Calculated properties

| compound | case | theory | remark | ionisation energy [eV] |
|---|---|---|---|---|
| GeSb2SeTe3 | sheet | PBEsol | doubtful | 4.43 |
| SnHfS$_{4}$ | freestanding sheet, on the lattice of TiSnS4 | PBE | - | 6.28 |